According to r2SCAN meta-GGA, defect complex of an oxygen vacancy and an added fluorine atom near the a-HfO2/a-Al2O3 heterointerface (within non-crystalline Al2O3, 0.1 Å from interface no. 1) (remark: one site in one model; a nearby site is lower; a lower state of another sort isn't counted; includes a wider rearrangement of the stack; not checked against measurements) has an E_b(F) at constant q = +1 (vs. free F atom, E_b > 0 means bound) of 7.43 eV.
According to DD-r2SCAN, a C atom occupying an O lattice site neighboring a La atom occupying a Zr lattice site in HfZrO4 (Pc) (ordered alloy, lowest-energy configuration for each charge state) (remark: its two charges lie on unlike sites or axes; not checked against measurements) has a (0/-) acceptor level above the valence band of 3.76 eV, a pressure coefficient of ε(0/-1) − E_V of 6 meV/GPa and a pressure coefficient of E_C − ε(0/-1) of 8 meV/GPa.
At the r2SCAN+rVV10 level, the band of the Si-O stretch of OH bonded to Si (mixed with the bend of OH bonded to Si; motion of the slab's own bonds; 8 modes per cell) at the reacting site before the step O-H* + HfBr4 → O-HfBr3* + HBr on α-cristobalite SiO2(101) surface with 4.9 single silanol groups per nm² (simulation cell of 1.6 nm²) (remark: such values missed their lab check in r2SCAN+rVV10) shows a minimum harmonic wavenumber among the band's modes of 890 1/cm, a position of the band's highest-lying mode in the harmonic approximation of 957 1/cm, a harmonic frequency ω seen with the IR field perpendicular to the surface plane of 926 1/cm and an IR frequency in the harmonic approximation, with the E-field along the surface of 914 1/cm.
At the RPBE level, Mo6 cluster adsorbed on clean IrO2(110) (lowest-energy isomer identified, without surface reaction) (remark: the same calculation in r2SCAN+rVV10 missed its lab check; may include a change of the surface itself; a larger cell may hold a lower, longer shape; rests on an intact structure that is metastable against reacting with the surface; the thin slab distorts) shows a cluster binding energy per atom vs. separated adatoms on the surface (positive = bound) of 0.44 eV and a detachment energy of one atom to an isolated adatom of 0.09 eV.
At the r2SCAN with HSE06 band edges + a polaron self-interaction correction level, a K atom occupying a Be lattice site in wurtzite BeO (under the most favourable growth conditions for the dopant, Δμ_K = -1.59 eV and Δμ_Be = -4.85 eV relative to the elemental phases) (remark: not converged with the cell's size; not checked against measurements) shows a defect formation energy at the valence band maximum (q = 0) of 6.41 eV.
At the r2SCAN meta-GGA level, a normal Si–Si bond carrying 2 additional H atoms close to the interface of Si4O5N2 on Si(001) (d_int = 1.0 Å (in Si, from interface #1)) (remark: one site in one model; one charge is only metastable; its rebonding leaves an atom further out short of a bond; the defect moves or rebonds away from this site; the same calculation in HSE06 missed its lab check) shows an energy of the +1/0 charge transition level above the valence-band maximum of silicon of -0.82 eV.
At the GGA-PBEsol level, charge-compensated Sc-doped Hf0.75Zr0.25O2, space group Pbcn (No. 60), 6.25% cation-site doping, 1.56% of O sites vacant (fully relaxed, single Hf23Zr7Sc2O63 SQS) (remark: not checked against measurements) shows an energy relative to the polar orthorhombic Pca2_1 phase of 85.7 meV per formula unit.
At the GGA-PBEsol level, the band of the O-H stretch of hydrogen-bonded OH bonded to two Hf (the 2nd highest in wavenumber of 3 such; one mode per cell) at the reacting site after the step O-H* + TiCl4 → O-TiCl3* + HCl on hydroxylated (-111)-oriented monoclinic HfO2 surface with 2.3 × 10¹⁴ terminal and 2.3 × 10¹⁴ bridging OH per cm² (simulation cell of 1.3 nm²) (remark: the product may have lower forms) shows a ⟨d⟩ of the stretching bonds of 1.023 Å.
According to rev-vdW-DF2, CH2CH2OH adsorbed on Mo(110) precovered with 1.1 PhMe per nm² (1.75 nm² cell) has a Bader net charge Q_ads of -0.52 e, a Δφ on adsorption of -0.34 eV and a largest harmonic frequency of the adsorbed species of 3569 1/cm.
According to r2SCAN meta-GGA, S transport along the Σ5 (001) twist grain boundary in fcc Cu (remark: this method missed its lab check; may depend on the cell's width) has a Q along [310] (formation + migration) of 0.68 eV, a Q along [-130] (formation + migration) of 0.68 eV, a change in diffusion activation energy from bulk to boundary (direction of lowest activation energy) of -0.79 eV and a lowest grain-boundary diffusion activation energy relative to bulk, including the segregation energy of -1.49 eV.
At the r2SCAN ΔSCF on r2SCAN+rVV10 geometries level, a surface Ga atom (bonded to 4 O; 1.7 Å below the adsorbate-free surface's top heavy atom) beside the adsorbed product of the step O-In(acac)2* + H2O → O-In(OH)(acac)* + Hacac (earlier: In(acac)3 binds at O-H and loses acac as Hacac) on amorphous InGaZnO4 with a surface OH density of 6.9 nm⁻² (surface coverage 0.86 nm⁻²) (remark: its lab check passed, but had no case like this; one small patch, and a learned potential made the glass; the surface is metastable, as it has a lower form; its calibration, in a metal, may not carry over; the product may have lower forms) shows a Ga 2p3/2 core ionization energy (relative to the vacuum level of the surface with no adsorbate, calibrated using one experimental peak) of 1121.55 eV.
According to r2SCAN meta-GGA, ZrO2:(Al,V) in the polar Pca2₁ phase, on 3.12% and 3.12% of cation sites respectively (fully relaxed, single Zr30AlVO64 SQS) (remark: not checked against measurements) has an ε_∞ (mean) of 5.07.
According to GGA-PBEsol, the band of the bend of NH bonded to Ru and Si (mixed with the bend of CH bonded to two C and Ru; the higher in wavenumber of 2 such; one mode per cell) at the reacting site after the step N-H* + RuCp2 → N-Ru(C5H5)* + CpH on β-phase Si3N4 (0001) surface with areal densities of 6.0 NH2/nm² and 6.0 NH/nm² (simulation cell of 1.5 nm²) (remark: not checked against measurements; the product may have lower forms; rough, from few k-points) has an absolute IR intensity A per cell (E ∥ surface, both directions summed) of 35 km/mol.
At the r2SCAN-D4//ωB97X-D3(BJ) level, the gas-phase dissociative electron attachment e⁻ + TeCl(NHtBu) → TeCl + NHtBu⁻ (remark: not checked against measurements) shows a thermodynamic energy threshold E_thr at 0 K of 1.47 eV.
According to PBE0-D3(BJ) on r2SCAN+rVV10 geometries, the reaction Si-O + HBr → Si-Br + H-O of one molecule with one Si-O bond in a-SiOCN (11 at.% H, Si40O40N18C10H14 supercell) (for cleavage of one typical 1.61 Å bond between the Si under attack (bound to 2 O, 1 N, 1 C) and the departing O (bound to 2 Si, bond angle 152°)) (remark: the glass is a bond-switching model; the attacked bond doesn't fully break) has a computed transition-state band gap at Γ of 5.32 eV and a computed Γ-point electronic gap of the cell in the reaction's final state of 5.58 eV.
At the HSE06 on r2SCAN+rVV10 geometries level, wurtzite ZnO doped with Zr (2.08% of cation sites), charge-compensated by cation vacancies (2.08% of cation sites) (zero stress, single Zn46ZrO48 SQS, homogeneous polarization switching via the nonpolar h-BN-like phase) (remark: not checked against measurements) shows an energy barrier to polarisation reversal, ΔE_b of 101.8 meV per formula unit.
At the ωB97M-V//ωB97X-D3(BJ) level, the ion-pair channel of gas-phase ScCl3(py) under electron impact, e⁻ + ScCl3(py) → ScCl3⁻ + C5H5N•⁺ + e⁻ (py: pyridine) (remark: not checked against measurements) shows a thermodynamic energy threshold E_thr at 0 K of 8.91 eV.
At the TASK on r2SCAN+rVV10 geometries level, an orthorhombic (Pca2_1) Hf0.5Zr0.5O2(001) ferroelectric capacitor with Mo(110) electrodes at zero bias (monodomain layer 8 cation planes thick, ordered cation sublattice, abrupt junctions, bcc Mo strained to be commensurate with the layer, P measured from cubic fluorite, N-rich upper interface (1/2 extra per outermost cation), polarized away from it) (remark: not checked against measurements) shows an out-of-plane electric field in the film (negative when opposite to the polarization) of 0.8 MV/cm.
According to r2SCAN+rVV10//rev-vdW-DF2, the reaction Mo(NH3)(CO)6* → Mo(NH3)(CO)5* + CO* on Mo/N-terminated β-Mo2N(001) (remark: this method puts whole depositions too far uphill) has a reaction energy with each species adsorbed separately of -2.72 eV.
According to LC-ωPBE-D3(BJ)/SMD//B3LYP-D4, the aqueous-phase reaction of OH⁻ with Si(SiH3)2(OH)-SiH3 (Si cluster model) that breaks the Si-Si bond (no explicit water beyond the model, etchant concentration 1 mol·L⁻¹, associative mechanism) (remark: this method missed its lab check; with so few waters the barrier may be far off) has an activation free energy at 25 °C (largest rise from the reactants or any earlier minimum) of 62.3 kJ mol⁻¹ and a log10(k_Eyring/s⁻¹) per bond at 25 °C with 1 mol/L etchant of 1.9.
At the HSE06 hybrid DFT level, Mo on Ge's site in rutile GeO2 (P42/mnm) (charge +1, spin 1/2, about D2h symmetry, nucleus: O with 3 Ge at 1.88 to 1.92 Å, 3.45 Å from the atom with the most spin, mean of 4 alike) shows an isotropic ¹⁷O hyperfine constant A_iso of -4.40 MHz, a ¹⁷O anisotropic hfi parameter (A∥ − a)/2 of -0.97 MHz, a ¹⁷O NQCC of 8.13 MHz, an electric field gradient asymmetry parameter of 0.09, a Voronoi spin population of the atom of 0.005 electrons and a site-projected net spin of s character (PAW sphere) of 0.001 electrons.
At the r2SCAN ΔSCF level, a Zr atom occupying a Sc lattice site neighboring a Sc vacancy defect in cubic Sc2O3 (charge -2, on the Sc site with 6 O at 2.12 Å and the Sc site with 6 O at 2.08 to 2.16 Å, atom: O with 2 Sc at 2.02 to 2.03 Å and 1 Zr at 2.06 Å, 2.1 Å from the defect) (remark: such values missed their lab check) shows a binding-energy shift of the O 1s photoemission peak from its position in the defect-free material of -0.74 eV, an O 1s initial-state CLS vs. defect-free bulk of -0.71 eV and a ΔE_B(O 1s) due to final-state effects (vs. the pristine host) of -0.03 eV.
According to rev-vdW-DF2, an ordered monolayer of the phosphonic acid C12H24F3O3P (R-PO(OH)2 → RPO3H* + ½ H2, R = 12,12,12-trifluorododecyl) on bare Ni(111) (4.81 molecules per nm², 1 per cell) (remark: not checked against measurements; uncertain by about 0.2 μB) has an adsorbate-induced shift in the spin moment of the FM slab of 0.2 μB per molecule.
According to PBEsol ΔSCF on r2SCAN geometries, a La atom occupying an Al lattice site neighboring a Si atom occupying an Al lattice site in alpha-Al2O3 (charge +1, atom: O with 1 Si at 1.84 Å, 2 Al at 1.85 to 1.92 Å and 1 La at 2.52 Å, 1.8 Å from the defect) (remark: such values missed their lab check) has a binding-energy shift of the O 1s photoemission peak from its position in the defect-free material of 0.30 eV.